{"formula": "trigonal Ta3Cr2Mo4", "sg": "P-3m1", "case": "+1.5% strain applied along the [1-100] axis", "xc": "r²SCAN", "density of states within about 0.2 eV of the Fermi energy [states/eV per atom]": 0.563, "energy difference ΔE with respect to the unstrained lattice [meV atom⁻¹]": 2.244, "stress along the uniaxial loading direction (positive for tension) [GPa]": 3.032}
{"formula": "rhombohedral B5PAs3Sb", "sg": "R3m", "case": "ε_biax = +0.5% in the (0001) plane", "xc": "GGA-PBEsol", "volume [Å³ per atom]": 14.2}
{"formula": "hexagonal gallium(II) sulfide", "sg": "P6_3/mmc", "case": "NiAs-type input structure", "xc": "GGA-PBEsol", "⟨vF⟩ [10⁵ m/s]": 7.490}
{"formula": "tetragonal Mn3Fe7Co2Pd2", "sg": "P4mm", "xc": "GGA-PBEsol", "remark": "doubtful: the cells may be in different spin or electronic states, so their differences needn't come from the stated change", "net spin moment [Bohr magnetons per atom]": 0.87}